compound	space group	method	electron effective mass m* [mₑ]
Mg(HF2)2	Fddd	r2SCAN	0.53
monoclinic RhNiNa₄O₆	C2, no. 5	r2SCAN+U	2.50
CoHf6Br15	Im-3m	r2SCAN+rVV10	1.20
hexagonal AlInS₃	P6₁, no. 169	r2SCAN	0.77
monoclinic C₄H₆N₁₀	P2₁/c, no. 14	r2SCAN+rVV10	6.70
tetragonal ordered HgBr₀.₅Cl₀.₅	I4mm, no. 107	r2SCAN+rVV10	0.46
orthorhombic Pb₂BaSe₃	Immm, no. 71	r2SCAN+rVV10	0.24
Tl2Cd3F8	C2/m	r2SCAN	0.59
Sr2MnHfO6	C2/m	r2SCAN+U	0.69
monoclinic AuCuRb₄P₂	C2/m, no. 12	r2SCAN+rVV10	0.40
monoclinic Rb₆Cl₅F	C2/m, no. 12	r2SCAN+rVV10	0.44
orthorhombic TaLiO₃	Pnma, no. 62	r2SCAN	1.10